Calculated properties

r2SCAN, against HSE06's band edges gives the point defect Hᵢ in boron antimonide (BSb) in P6₃mc, No. 186 a defect's donor level, below the conduction-band bottom of 1.16 eV, a defect's acceptor level, above the valence-band top of 0.19 eV, a defect's deepest level, from the nearer band edge of 0.19 eV and a formation energy of interstitial H⁺ at the valence-band top of 2.28 eV.
r2SCAN, against HSE06's band edges gives the point defect Hᵢ in rhombohedral aluminum carbide a defect's donor level, below the conduction-band bottom of 0.76 eV, a defect's acceptor level, above the valence-band top of 1.40 eV, a defect's deepest level, from the nearer band edge of 0.76 eV and a formation energy of interstitial H⁺ at the valence-band top of 0.26 eV.
r2SCAN, against HSE06's band edges gives the point defect Hᵢ in BaPbTeIF in P4/nmm, No. 129 a defect's donor level, below the conduction-band bottom of 0.87 eV, a defect's acceptor level, above the valence-band top of 0.80 eV, a defect's deepest level, from the nearer band edge of 0.80 eV and a formation energy of interstitial H⁺ at the valence-band top of 1.19 eV.
r2SCAN+rVV10, against HSE06's band edges predicts that interstitial H in Cs3BiO in Cm has a defect's donor level, below the conduction-band bottom of 0.77 eV, a defect's acceptor level, above the valence-band top of 0.30 eV, a defect's deepest level, from the nearer band edge of 0.30 eV and a formation energy of interstitial H⁺ at the valence-band top of 0.48 eV.